Computed values

formula; symmetry; functional; relative total energy (Cc phase taken as zero) [meV/atom]
α-quartz silica; P3221; MACE-MPA-0 (machine-learned potential); 8.58